With PBEsol, we obtain for a Zn_Al center (site 3 of 5) in trigonal Al5GaP3As3 (P3m1, No. 156) (sublattice concentration 1/20) (remark: doubtful: the moment doesn't fit the electron count, so bands are partly filled on this k-mesh) a total spin magnetic moment of the cell of 0.555 μB and a maximum local spin moment of 0.055 μB.